First-principles data

| Compound | Method | Energy of adsorption of oxygen at 1/4 ML surface coverage [eV] | Work function change at 1/4 ML [eV] |
|---|---|---|---|
| oxygen on Ir(111) at +1% strain | HSE06 (free layers: 2, k points: 12, layers: 4) | -1.74 | 0.22 |
| O/Ni(111) system at an applied strain of +3% | HSE06 | -2.53 | 1.44 |